{"formula": "V4CoSe8", "sg": "C2/m", "xc": "DFT-r2SCAN", "calculated band-gap energy [eV]": 0.00}
{"formula": "Ca2TiO4", "sg": "P4122", "case": "+1.5% uniaxial strain along [001]", "xc": "DFT-r2SCAN", "directional harmonic mean hole mass ⟨1/mh*⟩⁻¹ [m₀]": 2.086}
{"formula": "TaCoIrAl5", "sg": "P2", "case": "Pmm2 order", "xc": "DFT-HSE06", "mean density of states in a window of roughly ±0.4 eV centred on EF [states/eV per atom]": 0.354}
{"formula": "CaTl2Po4", "sg": "I4/mmm", "xc": "PET-MAD-S 1.6 (machine-learned potential)", "V/N [Å³/atom]": 36.8}
{"formula": "AgZnGaSe3", "sg": "Cm", "case": "+0.5% uniaxial strain along [010]", "xc": "MGGAC", "calculated band-gap energy [eV]": 1.16}
{"formula": "AuCo2InSn4", "sg": "P-3m1", "xc": "DFT-HSE06", "mean density of states in a window of roughly ±0.2 eV centred on EF [states/eV per atom]": 0.383}
{"formula": "MnAl2PbO6", "sg": "R3", "xc": "DFT-HSE06", "remark": "not the ground state", "density ρ [g/cm^3]": 6.655, "avg. NN distance rNN [angstrom]": 1.919, "cell length a [angstrom]": 5.108, "lattice parameter c [angstrom]": 13.65, "mean Pb-site bond distance (CN = 6) [angstrom]": 2.504}
{"formula": "AlB2-type chromium diboride", "xc": "DFT-r2SCAN", "polycrystalline longitudinal sound velocity [km s⁻¹]": 9.886, "transverse sound velocity vt of the polycrystalline aggregate [km s⁻¹]": 6.160, "elastic Debye temperature θD [K]": 1017, "lab value": "Debye temperature = 570 K (calorimetric, low temperature, acoustic modes only convention, low-temperature heat capacity)"}
{"formula": "Sr2BiI", "sg": "R-3m", "xc": "DFT (LDA)", "V/N [Å³/atom]": 37.7}
{"formula": "AlPGeS", "sg": "P3m1", "case": "on the lattice of AlPSiS", "xc": "r2SCAN+D3(BJ)", "bulk modulus [GPa]": 44}
{"formula": "SnGe", "sg": "Amm2", "case": "-0.5% uniaxial strain along [100]", "xc": "DFT-r2SCAN", "V/N [Å³/atom]": 23.2}
{"formula": "Ga5N3Sb2", "sg": "R3m", "xc": "DFT (LDA)", "mean density of states in a window of roughly ±0.2 eV centred on EF [states/eV per atom]": 0.238}